Simulation summary

Calculations on the reaction O-H* + RuO4 → O-RuO3(OH)* on OH-covered m-HfO2(-111) (terminal hydroxyls: 2.3 nm⁻², bridging hydroxyls: 2.3 nm⁻²) (1.31 nm² of surface per supercell) with rev-vdW-DF2//r2SCAN+rVV10 (remark: not checked against measurements; other bonds change too; the reference surface relaxed to a lower form; the surface rearranged as it relaxed) yield a reaction energy with the products still adsorbed, referenced to the separated reactants of -0.67 eV.